formula; case; theory; remark; harmonic wavenumber of the band's lowest mode [cm-1]; harmonic wavenumber of the band's highest mode [cm-1]
(101)-oriented alpha-cristobalite SiO2 with 4.9 Q3 Si-OH surface sites per nm²; "band of the Si-O stretch of OH bonded to Si (mixed with the motion of the slab's own bonds; the lower in wavenumber of 2 such; 2 modes per cell) at the reacting site after the step O-H* + SiMe3(OMe) → O-SiMe2(OMe)* + CH4, computational cell 1.6 nm² in area"; r²SCAN+rVV10; "such values missed their lab check in r2SCAN+rVV10; the product may have lower forms"; 919; 936
clean AlN(10-10); "band of the C-H stretch of CH3 bonded to N (the 2nd highest in wavenumber of 6 such; 2 modes per cell) at the reacting site after the step Hf(NMe2)4 → Hf(NMe2)3* + NMe2*, computational cell 0.9 nm² in area"; r²SCAN+rVV10; the product may have lower forms; 3130; 3153
Si(110) surface with all other sites capped by H; band of the antisymmetric Ge-Cl stretch of Cl bonded to Ge (2 modes per cell) at the reacting site after the step GeCl4(g) → GeCl3* + Cl* (at two bonded surface atoms (bare Si and bare Si)), computational cell 1.3 nm² in area; r²SCAN+rVV10; the product may have lower forms; 393; 401
bare Ru(0001); "band of the skeletal bend at CH bonded to two C and Co (mixed with the antisymmetric Co-C stretch of CH bonded to two C and Co; 2 modes per cell) at the reacting site after the step CoCp(CO)2 → Co(C5H5)(CO)* + CO*, 1.0 nm² cell"; r²SCAN+rVV10; "such values missed their lab check in r2SCAN+rVV10; the product may have lower forms"; 590; 595
Ge(001)-(2×1) surface terminated with chlorine except at the reaction site; band of the rock of SiH3 bonded to Ge (2 modes per cell) at the reacting site after the step SiH4(g) → SiH3* + H* (at the two atoms of one dimer (bare Ge and bare Ge)), computational cell 2.6 nm² in area; r²SCAN+rVV10; the product may have lower forms; 510; 516
surface-hydroxylated α-Al2O3(0001) with bridge-bonded OH at an areal density of 15.3 nm⁻²; band of the antisymmetric deformation of CH3 bonded to Si (4 modes per cell) at the reacting site after the step O-H* + O-SiMe2(NMe2)* → (O)2SiMe2* + HNMe2 (earlier: SiMe2(NMe2)2 binds at O-H and loses NMe2 as HNMe2), computational cell 1.4 nm² in area; r²SCAN+rVV10; "such values missed their lab check in r2SCAN+rVV10; the product may have lower forms"; 1437; 1446